Calculated properties

- TaPt2 [Cmcm, no. 63], (001) facet, 9.5 Å film: DFT-PBEsol specific surface energy 2.09 J m-2
- Al2GeO5 [Pnnm]: MACE-MPA-0 (machine-learned potential) G_H 75.50 GPa, Hill-averaged Young's modulus 189.8 GPa, frequency of the highest optical mode at Γ in the computed cell 928.5 cm-1, Poisson's ratio ν_H in the Hill approximation 0.257, longitudinal wave speed c_L in a polycrystal 7.951 km s⁻¹, transverse sound velocity v_t of the polycrystalline aggregate 4.545 km s⁻¹
- Cs2TeCl4I2 [I4/mmm, no. 139], (101) facet, 18.8 Å film: DFT-PBEsol E_vac − E_CBM 3.88 eV
- Sr2Ag3ZnAl4 [C222, no. 21], Au_Ag center (4-fold site), 1 in 9: DFT (r2SCAN) mean density of states in a window of roughly ±0.4 eV centred on E_F 0.429 states/eV per atom